Calculated properties

the gas-phase dissociative ionization e⁻ + AlCl(SMe) → AlCl⁺ + SMe + 2 e⁻; PBE0-D3(BJ)//ωB97X-D3(BJ) (remark: not checked against measurements); thermochemical reaction threshold ΔE(0 K): 11.02 eV
dissociative electron ionisation of an isolated SiF₃I molecule into SiF₂I⁺, atomic fluorine and 2 outgoing electrons; B2GP-PLYP-D3(BJ)//ωB97X-D3(BJ) (remark: not checked against measurements); thermochemical reaction threshold ΔE(0 K): 14.75 eV
gas-phase dissociative electron attachment e⁻ + n-C3F7OCF=CF2 → CF2OCFCF2 + C2F5⁻, parent molecule: perfluoro(propyl vinyl ether); r2SCAN-D4//ωB97X-D3(BJ) (remark: not checked against measurements); thermochemical reaction threshold ΔE(0 K): 1.91 eV
gas-phase dissociative electron attachment e⁻ + SeMe(vinyl) → Se(vinyl)⁻ + CH3; B2GP-PLYP-D3(BJ)//ωB97X-D3(BJ) (remark: not checked against measurements); thermochemical reaction threshold ΔE(0 K): 0.51 eV
gas-phase dissociative ionization e⁻ + Sn(nBu)Cl2 → SnCl2⁺ + nBu + 2 e⁻; B2GP-PLYP-D3(BJ)//ωB97X-D3(BJ) (remark: not checked against measurements); thermochemical reaction threshold ΔE(0 K): 10.83 eV
electron-attachment-induced SiH₃ loss from gas-phase Y(SiH₃)Cl₂ giving YCl₂⁻; B2GP-PLYP-D3(BJ)//ωB97X-D3(BJ) (remark: not checked against measurements); thermochemical reaction threshold ΔE(0 K): 0.86 eV
the gas-phase dissociative electron attachment e⁻ + AsHI → AsI + H⁻; CCSD(T)//ωB97X-D3(BJ) (remark: not checked against measurements); thermochemical reaction threshold ΔE(0 K): 2.00 eV
gas-phase reaction of Ga(SH) with a free electron to produce Ga and the SH⁻ anion; r2SCAN-D4//ωB97X-D3(BJ) (remark: not checked against measurements); thermochemical reaction threshold ΔE(0 K): 1.35 eV